PbPd$_2$Mg (110) surface (space group Fm-3m, No. 225) by DFT-r2SCAN => vacuum work function 4.20 eV
GdLi$_2$SiN$_3$ (space group C2/m, No. 12) by DFT-HSE06 => theoretical bandgap energy 3.34 eV
Y3SbO7 (space group Cmcm) by DFT-HSE06 => theoretical bandgap energy 4.82 eV
WIr (space group P4/mmm), (101) surface by DFT-r2SCAN => vacuum work function 5.27 eV